Simulation summary

| formula | system | functional | remark | initial-state O 1s core-level binding energy shift relative to the O average in the defect-free film [eV] | O 1s binding energy shift in the initial-state approximation, relative to the same atom without the defect [eV] |
|---|---|---|---|---|---|
| In-Ga-Zn oxide (amorphous, 2:1:2 metal atomic ratio) | O atom (bonded to 2 In, 1 Ga and 1 Zn; 2.86 Å from the defect) at interstitial H (charge -1; as a hydroxyl; nearest metals Ga at 2.5 Å, Ga at 2.6 Å, Zn at 2.7 Å, Zn at 2.7 Å and Zn at 3.0 Å) | r²SCAN | not checked against measurements; a learned potential made the glass; it may ionize in a larger cell; metals trap two of the electrons, and in HSE06 such forms are almost never as stable as charge +1; includes a lasting rearrangement of the glass; without the cell's charged background, about 0.2 eV higher per unit of positive charge; with the core hole its sign may differ | 0.34 | 0.10 |